Computed values

With DFT-r2SCAN, we obtain for Cd$_\text{Zn}$ (site 1 of 6) in triclinic AgZn$_{3}$InS$_{5}$ (P1) (site fraction 1/12) a calculated maximum gap around the Fermi energy of 1.703 eV and a calculated HOMO-LUMO gap of 1.703 eV. Calculations on K2MnI2Cl4 (I4/mmm) with evGW@r2SCAN yield a calculated E$_{gap}$ of 2.24 eV. Calculations on PdNiAuIn2 (P3m1) with BEEF-vdW yield a calculated E$_{gap}$ of 0.00 eV. With DFT-r2SCAN, we obtain for a neutral Nb vacancy in ZrNbCN (P3m1) (36-atom cell) a density of states within about 0.4 eV of the Fermi energy of 0.233 states/eV per atom.